Calculated properties

1. CdS/Zn0.1875Cd0.8125S on GaAs(001): HSE06+SOC conduction-band offset (second layer minus the first layer) 0.141 eV, valence-band offset (first layer minus the second layer) 0.044 eV, calculated Eg(first layer) 2.043 eV, calculated Eg(second layer) 2.228 eV
2. TaMoN(001)/NbRu(101) junction: r2SCAN+rVV10 interfacial work of separation 3.65 J m⁻², shortest interatomic distance across the interface 2.17 Å, ΔΦ (film relative to the substrate) -1.79 eV
3. AlAs(110)/InGaO3(11-20) heterostructure: r2SCAN+rVV10 with HSE06 band edges valence-band offset (film minus the substrate) 2.83 eV, conduction-band offset (film minus the substrate) 1.51 eV
4. a-SiO2/largely crystalline HfO2 with a layer of (Be,Ga)Ox, Be:Ga = 50:50: r2SCAN with HSE06's opening (remark: a learned potential made the glass) calculated slab energy gap (Ec − Ev) 4.886 eV
5. Si(110)/NiSi2(110) heterointerface with Al atoms occupying Si sites, 1.59×10¹⁴ per cm²: HSE (remark: an idealized interface; the same calculation in r2SCAN failed its lab check) ΔE vs. main interface site (Si site, Si interior) 2.11 eV, substitutional impurity energy in the third atomic plane of silicon, referenced to the principal interface site 1.68 eV, energy change on moving the impurity from the main interface site to the Si site in the first atomic layer of NiSi2 0.00 eV, solute energy relative to the main interface site (substituted for Si, second atomic layer on the NiSi2 side) 0.00 eV, substitutional impurity energy on the silicon site in the bulk region of NiSi2, referenced to the principal interface site -0.03 eV
6. K(100) contact on MgO(100): r2SCAN+rVV10 with HSE06 band edges (remark: this method failed a lab check: a barrier's change between two metals on one substrate) Ec − EF at the interface 2.22 eV, EF − Ev at the interface 4.48 eV
7. Ca2PI(10-11)/SiGe(110) junction: r2SCAN+rVV10 interfacial work of separation 0.73 J m⁻², shortest interatomic distance across the interface 2.37 Å, interfacial dipole shift -1.94 eV
8. ScGe2(021)/BiScO3(010) junction: r2SCAN+rVV10 shortest interatomic distance across the interface 1.87 Å
9. Ru2B3 on top of Si(111): r2SCAN with HSE06 band edges (remark: this method failed its lab check) Ec − EF at the interface 0.87 eV, EF − Ev at the interface 0.25 eV
10. AgInO2(11-20)/Li2O(111) junction: r2SCAN+rVV10 interfacial work of separation 1.00 J m⁻², shortest interatomic distance across the interface 1.90 Å, interfacial dipole shift 1.58 eV
11. LaRh(001)/PtGeSe(010) junction: r2SCAN+rVV10 shortest interatomic distance across the interface 2.53 Å, interfacial dipole shift -2.25 eV
12. R-3m AgInO2(01-12) on P63mc CdS(10-10): r2SCAN+rVV10 interfacial work of separation 0.99 J m⁻², shortest interatomic distance across the interface 2.30 Å, interfacial dipole shift -0.59 eV
13. Hg0.125Zn0.875Se/Hg0.625Zn0.375S on GaAs(001): HSE06+SOC conduction-band offset (second layer minus the first layer) -0.912 eV, valence-band offset (first layer minus the second layer) 0.280 eV, calculated Eg(first layer) 1.847 eV, calculated Eg(second layer) 1.215 eV
14. SrZn2As2(0001)/Cu2ZnSiS4(010) heterostructure: r2SCAN+rVV10 with HSE06 band edges valence-band offset (film minus the substrate) 1.17 eV, conduction-band offset (film minus the substrate) -0.44 eV
15. SiC(111)B (F-43m)/cubic GaN(111)A junction, fit 3: r2SCAN+rVV10 interfacial work of separation 6.62 J m⁻², shortest interatomic distance across the interface 1.94 Å, potential step due to the interface dipole 0.21 eV
16. amorphous Sm0.9Nb0.1O1.16N0.29 on GaN: r2SCAN with hybrid band edges (remark: a learned potential made the glass; 4f levels left out) valence band offset (barrier for holes from the semiconductor into the insulator) -0.644 eV